Computed values

Task: estimate the transition-state theory on r2SCAN+rVV10 result for the reaction [C4H9O3P]H* + Hf(NEtMe)4 → [C4H9O3P]Hf(NEtMe)3* + HNEtMe (Hf(NEtMe)4 = tetrakis(ethylmethylamido)hafnium) at a full inhibitor layer of butylphosphonic acid (bound by BuPO3H2 + OH* → PC4H10O3* + H2O; 3.3 per nm²), less one molecule per cell, on a-HfO2 with a surface OH coverage of 6.7 per nm² (10 Pa gas pressure, 1.19 nm² cell) (remark: not checked against measurements; an unconfirmed saddle; one patch of a glass that a learned potential made; with estimated vibrations).
Answer: Arrhenius activation energy Ea with the adsorbed state as initial state, T = 250 °C 0.68 eV, log10 of the forward prefactor in s⁻¹ at 250 °C, with the adsorbed state as the initial state 11.1, log10 of the rate constant from the adsorbed state in s⁻¹ at 250 °C 4.6 and log10 of the fraction of impinging molecules that react at 250 °C -3.1

Task: estimate the r2SCAN+rVV10 result for a free-standing (-101) film of 6 cation layers cut from monoclinic (P21/c) ZrO2 (bare) (remark: not checked against measurements).
Answer: average bond length of 2-fold coordinated surface O 2.00 Å, average Bader charge of surface O_2c -1.29 e, average bond length of 3-fold coordinated surface O 2.11 Å and average Bader charge of surface O_3c -1.31 e